Computed values

Within r2SCAN+rVV10 with HSE06 band edges, In vacancy in MgInAlTe4 (space group I-4) (remark: further charges may be stable) is found to have a no. of unpaired electrons for defect charge +1 of 0.00, a no. of unpaired electrons for defect charge 0 of 1, a no. of unpaired electrons for defect charge -2 of 1 and a no. of unpaired electrons for defect charge -3 of 0.00.

A S vacancy defect (Vac_S) in Er3NdS6 (space group P21/m, #11) (2e (0.48, 0.25, 0.11)) was studied in HSE06 (remark: further charges may be stable; 4f levels left out), where its charge-state transition level (+1/+2) referenced to the VBM equals 1.64 eV, its charge-state transition level (+1/+2) under the CBM equals 0.16 eV, its charge-state transition level (0/+1) referenced to the VBM equals 1.76 eV and its charge-state transition level (0/+1) under the CBM equals 0.04 eV.

Diffusion of the Ca_Zn-Vac_Zn complex in ZnO (q=-2) was studied in HSE06 (remark: this method missed its lab check), where its diffusion barrier in the (0 0 1) plane equals 1.22 eV.

Within r2SCAN+rVV10 with HSE06 band edges, Cd on the Hg site (Cd_Hg) in ordered Hg0.5Cd0.5Te (space group Pmn21, #31) (growth conditions most conducive to defect formation) is found to have an energy of formation for net charge 0 with the electron chemical potential at the VBM of -0.01 eV.

Within r2SCAN, the (101) surface plane of Ru2CaGe2 (space group I4/mmm, #139) (Ge-terminated, with Ru beneath) is found to have a surface formation energy of 1.79 J m-2.

A neutral O vacancy defect (Vac_O) in CaFe2O4-type Ga2CaO4 (Wyckoff position 4c at (0.08, 0.25, 0.57), O-rich limit) was studied in r2SCAN, where its defect formation energy (no ionic relaxation) equals 5.91 eV and its change in net magnetisation equals 0.0 μB.

Within r2SCAN with HSE06 band edges, O on F's site in CaSnF6 (space group R-3) (in the growth that favours it most) is found to have an energy of formation for net charge +2 with the electron chemical potential at the VBM of -0.09 eV, an energy of formation for net charge +1 with the electron chemical potential at the VBM of 0.20 eV, an energy of formation for net charge 0 with the electron chemical potential at the VBM of 2.18 eV and an energy of formation for net charge -1 with the electron chemical potential at the VBM of 7.18 eV.

AgS4 (space group C2/m) was studied in r2SCAN+rVV10, where its interlayer d-spacing of the bulk equals 3.80 Å and its closest atomic contact between neighboring layers equals 3.20 Å.

Within r2SCAN, the Si–Ta exchange defect in hexagonal TaSi2 (charge: 0) is found to have a formation energy of a pair of neighbouring anti-site defects of 4.89 eV.

Within r2SCAN, PtRuCoNb (space group Pmmm, #47) is found to have a ΔE_f of -0.38 eV atom⁻¹.

The (100) surface plane of Pt5MgP (space group P4/mmm, #123) (terminated by half a layer of MgPt2, with Pt3P beneath) was studied in r2SCAN, where its vacuum work function equals 4.41 eV.

Interstitial H (H_i) in InScCu2O4 (space group P-3m1, #164) was studied in HSE06, where its charge-state transition level (0/+1) referenced to the VBM equals 1.45 eV and its charge-state transition level (0/+1) under the CBM equals 0.66 eV.

Within HSE06, the (10-1) surface plane of Nb3Se5Cl7 (space group P21/m, #11) (terminated by 3 Se, with Cl beneath, from the bulk band edges) is found to have an ionization potential (IP) of 5.99 eV.

Within HSE06, the complex formed by the N self-interstitial and substitutional S on the N site (N_i–S_N) in AlN (remark: S_N–N_i(+4) has rearranged away from the named sites; S_N–N_i(+4) may not be converged) is found to have a binding energy of the complex for S_N^{•} + N_i^{•••} → (S_N–N_i)^{••••} (positive means attraction) of -0.58 eV.

Within r2SCAN+rVV10, the (11-20) surface plane of ordered Hg0.5Cd0.5Te0.5Se0.5 (space group R3m, #160) (HgCdTeSe-terminated, with HgCdTeSe beneath) is found to have a Δz of surface Cd (positive away from the slab center) of -0.73 Å, a Δz of surface Hg (positive away from the slab center) of -0.45 Å, a Δz of surface Te (positive away from the slab center) of 0.44 Å and a Δz of surface Se (positive away from the slab center) of -0.04 Å.

Within r2SCAN, the (100) surface plane of InPd2 (space group Pnma, #62) (Pd-terminated, with Pd and In beneath) is found to have a direction-averaged surface stress (tensile positive) of 0.5 N/m.